First-principles data

Formula & Symmetry & Method & Remark & Energy of mixing ΔE_mix (reference states: Nb2Pd4InGa and Nb2Pd4TlGa, both in space group Pmmm) [meV atom⁻¹] \\
\hline
Nb4Pd8TlInGa2 & Fmmm & r2SCAN+SOC & doubtful: it includes the strain energy of another functional's geometry & 1.154 \\